Calculations on copper with r²SCAN yield a mass density of 9.23 g/cc, an energy relative to competing phases of 0 meV atom⁻¹, a cohesive energy of 3.89 eV atom⁻¹ and an electronic density of states at the Fermi level N(EF) of 0.28 per eV per atom. As measured, Cu (Fm-3m) has a density of 8.96 g/cm³ (cubic, 298 K) and a cohesive energy of 81.5 kcal/mol.
With r²SCAN, we obtain for Pt7Ta (space group #123) a mass density of 20.78 g/cc, an energy relative to competing phases of 48 meV atom⁻¹, a cohesive energy of 6.39 eV atom⁻¹ and an electronic density of states at the Fermi level N(EF) of 0.83 per eV per atom.
With r²SCAN, we obtain for Al2SF4 (space group #86) a mass density of 3.10 g/cc, an energy relative to competing phases of 93 meV atom⁻¹ and a cohesive energy of 5.10 eV atom⁻¹.
With r²SCAN, we obtain for W16C16H (space group Fmm2) (no spin) a mass density of 15.51 g/cc, a cohesive energy of 7.78 eV atom⁻¹ and an electronic density of states at the Fermi level N(EF) of 0.089 per eV per atom.
With r²SCAN, we obtain for Sn2TlRbO3 (space group #198) a mass density of 5.85 g/cc, an energy relative to competing phases of 68 meV atom⁻¹ and a cohesive energy of 3.85 eV atom⁻¹.
With r²SCAN, we obtain for Rb3B4C32 (space group #10) a mass density of 1.99 g/cc, an energy relative to competing phases of 21 meV atom⁻¹, a cohesive energy of 7.01 eV atom⁻¹ and an electronic density of states at the Fermi level N(EF) of 0.08 per eV per atom.
With r²SCAN, we obtain for Os6Y2Sr2NaSi6 (space group #139) a mass density of 8.03 g/cc, an energy relative to competing phases of 5 meV atom⁻¹, a cohesive energy of 5.90 eV atom⁻¹ and an electronic density of states at the Fermi level N(EF) of 0.43 per eV per atom.
Calculations on FeHf2H2 (space group #139) with r²SCAN yield a mass density of 12.12 g/cc, an energy relative to competing phases of 52 meV atom⁻¹ and an electronic density of states at the Fermi level N(EF) of 0.13 per eV per atom.